First-principles data

At the r²SCAN+rVV10 level, the added Al atom (originally bonded to 5 F) carrying 1 NMe2 (the surface has 1 F fewer) on α-AlF3(01-12) with a single AlF3 ad-unit (1.92 nm² slab cell) shows a net Bader charge on the Al atom of 2.61 e, a net Bader charge of all ligands of -0.76 e, an outward shift of the Al atom of 0.00 angstrom, a shortest surface bond of the Al atom of 1.84 angstrom and a number of bonds still linking the Al atom to the surface of 3.

According to r²SCAN+rVV10, a top Al atom (originally bonded to 2 O and 2 F) carrying 2 acac (the surface has 2 F fewer) on amorphous Al2O3 surface with an F coverage of 7.2 nm⁻² (1.11 nm² slab cell) (remark: crowded by its periodic images; one patch of a glass that a learned potential made; the surface is metastable, as it has a lower form) has a net Bader charge on the Al atom of 2.60 e, a net Bader charge of all ligands of -1.73 e, an outward shift of the Al atom of 0.51 angstrom, a shortest surface bond of the Al atom of 1.79 angstrom and a number of bonds still linking the Al atom to the surface of 2.

According to HSE06, Al on Ti's site in a stack of monoclinic HfO2(010) between TiN(001) electrodes with 3.7 more O per nm² (electrode termination layer at interface 1, bonded to 5 N and 1 O atoms, sheet density 9.4×10¹³/cm²) (remark: one site in one model) has a Q_Bader(Al) of 2.53 e.

According to PBEsol, aluminum on nitrogen's site in a stack of monoclinic ZrO2(010) sandwiched between TiN(001) electrodes (interface 1, 2.4 Å from the electrode's outermost plane, site with 5 Ti neighbours, 9.2×10¹³ per cm²) (remark: one site in one model; the defect moves or rebonds away from this site; includes another atom's leaving its site) has a Q_Bader(Al) of 2.47 e.

At the PBEsol level, Al_Ta in a stack of (001)-oriented m-HfO2 between (001)-oriented TaN electrodes (electrode termination layer at interface 1, bonded to 4 N and 1 O atoms, sheet density 7.5×10¹³/cm²) (remark: one site in one model) shows a Q_Bader(Al) of 2.41 e.

According to HSE06, Al on W's site in a stack of monoclinic HfO2(010) between W(110) electrodes with 5.6 more O per nm² (in the electrode's outer plane at interface 1, at a site bonded to 1 O + 10 W, 9.4×10¹³ per cm²) (remark: one site in one model) has a Q_Bader(Al) of 1.54 e.

At the LAK level, substitutional Al_N in the a-Al2O3-based stack between TiN(001) electrodes, O excess 5.2 nm⁻² (interface 1, 2.1 Å from the electrode's outermost plane, site with 5 Ti neighbours, 8.6×10¹³ per cm²) (remark: one site in one model; the defect moves or rebonds away from this site; includes another atom's leaving its site) shows a Q_Bader(Al) of 2.60 e.

At the r2SCAN level, an Al interstitial defect in zincblende ZnSe [F-43m, cubic] (remark: the guest may have taken a host atom's site; this charge state isn't settled) shows a Bader charge on Al for defect charge state q = +1 of 2.15 e.